- FeCo (space group Fd-3m), dilute Si solute: r²SCAN Si solution enthalpy -0.86 eV, dissolution energy of silicon at saturation 0.29 eV, volume change per Si solute atom -1.2 Å3
- monoclinic Ir2Fe3 (space group C2/m), isolated Si solute atom: r²SCAN Si solution enthalpy -0.83 eV, dissolution energy of silicon at saturation 0.46 eV, volume change per Si solute atom -0.1 Å3
- hexagonal Ru3Mo (space group P63/mmc), isolated Si solute atom: r²SCAN Si solution enthalpy -1.12 eV, dissolution energy of silicon at saturation 0.25 eV, volume change per Si solute atom -0.9 Å3